Formula  Space group  Case  Theory  Remark  Average electron effective mass [m_0]
ordered Mg0.5Cd0.25Zn0.25O  #156  -1.2% (0001) biaxial strain  HISS  -  0.42
WSSe  #6  [001] axis strained uniaxially by +0.75%  r²SCAN+D3(BJ)  -  0.49
CsCdCO3F  P-6m2  -  BLYP  -  0.38
V4Co5Sb5  #82  +1% (100) biaxial strain  WC  doubtful  1.07
trifluorophosphine (PF3)  #40  -1.5% (100) biaxial strain  PBEsol+D3  -  1.68
wurtzite-stannite CZGS  -  [010] axis strained uniaxially by -0.8%  r2SCAN  -  0.19
MgGa2SSe3  #1  -  mBJ  -  0.30
CaIn2Te4  #97  -4.5% (001) biaxial strain  revTPSS  -  0.28